compound; symmetry; case; functional; remark; result; experiment
C14H12Br4; No. 2; -; HSE06+D3; -; calculated direct band gap 3.675 eV; -
SrCaF4; P4/mmm; -3% biaxial strain in the (001) plane; HSE06; -; "calculated direct band gap 9.217 eV; direction-averaged hole mass mh (harmonic mean) 2.005 mₑ; ⟨σ∥⟩ (tension positive) -5.072 GPa"; -
Ba2ZnB2O6; No. 166; -; GW (G0W0@PBE); -; calculated direct band gap 5.723 eV; -
Hf2TeSeH2Br2; No. 6; -; HSE06+D3; -; "calculated direct band gap 2.489 eV; median of the optical transition energies 6.078 eV"; -
NaInBiH; No. 186; -; TPSSh; -; calculated direct band gap 0.481 eV; -
CsBrCl2; P63/mmc; +3% biaxial strain in the (0001) plane; PBE0; -; calculated direct band gap 4.736 eV; -
Tl2SiS3; No. 12; -; HSE12s; -; calculated direct band gap 2.789 eV; Tl2SiS3 (P-1): band gap 2.6 eV
GaSBr; Amm2; -; HSEsol; -; calculated direct band gap 3.326 eV; -
Cd2Zn3Se5; I-4m2; +3.6% biaxial strain in the (001) plane; RS-DDH; -; calculated direct band gap 1.711 eV; -
PtZr3S6Se2; R-3m; -1.6% uniaxial strain along [0001]; r²SCAN50; -; calculated direct band gap 3.358 eV; -
AlSiSb; No. 156; biaxially strained by +3% in the (11-20) plane, cell otherwise fixed; r²SCAN; doubtful: the gap is so narrow that the bands may be crossed or inverted; calculated direct band gap 0.108 eV; -
TiRuAl2; No. 216; +0.75% (111) biaxial strain; HSE06; -; "calculated direct band gap 0.854 eV; direction-averaged hole mass mh (harmonic mean) 0.519 mₑ; strain energy per atom 1.624 meV per atom; ⟨σ∥⟩ (tension positive) 2.892 GPa"; -
Cs5AuAs2; No. 166; -; evGW0@PBEsol; -; calculated direct band gap 1.979 eV; -
ordered Si0.5Sn0.5; No. 164; uniaxially strained by +2% along [11-20]; GW (G0W0@r²SCAN); doubtful; calculated direct band gap 0.551 eV; -
RbAgSiBr6; No. 149; -; HSE06; -; calculated direct band gap 2.913 eV; -
B2CSe; I-42d; on the lattice of B2CS; DD-RSH-CAM; -; calculated direct band gap 1.583 eV; -
Ti4Ru6Bi2SbAs; Cm; -3% biaxial strain in the (001) plane; B3LYP; doubtful; calculated direct band gap 1.048 eV; -
GaAlPAs; P3m1; +1.5% biaxial strain in the (0001) plane; QSGW; -; calculated direct band gap 2.253 eV; -
Cs2Li2HfS4; C222; -; HSE06; -; "calculated direct band gap 4.478 eV; direction-averaged hole mass mh (harmonic mean) 1.321 mₑ"; -
InScGe2O7; No. 5; -; MS1; -; calculated direct band gap 3.487 eV; -
KH (potassium hydride); No. 225; -; HSE06; -; calculated direct band gap 4.482 eV; -
ZnHg4S2Se3; No. 119; -; HSE06; -; calculated direct band gap 0.278 eV; -
BaSeP2O8; No. 12; -4.5% (001) biaxial strain; HSE06; -; "calculated direct band gap 4.097 eV; strain energy per atom 30.68 meV per atom; ⟨σ∥⟩ (tension positive) -7.794 GPa"; -
Li10SiP2Se12; No. 105; uniaxially strained by +0.5% along [100]; N12; -; calculated direct band gap 1.668 eV; -